gaseous B(OH)2, name: dihydroxoboron; ωB97M-V//ωB97X-D3(BJ) (remark: not checked against measurements); vertical IP: 8.36 eV; adiabatic IP: 6.64 eV; vertical electron affinity: 0.31 eV; electron affinity (adiabatic): 0.56 eV; anion VDE: 0.88 eV
Rh2Al9 (space group P21/c), r2SCAN structure, axes a < b < c; r2SCAN + Boltzmann transport with a constant mean free path (remark: this method missed its lab check); 295 K Hall concentration (unsigned, from the mean Hall coefficient): 1.35 ×10²² cm⁻³; 295 K Hall mobility per nm of MFP: 1.81 cm² V⁻¹ s⁻¹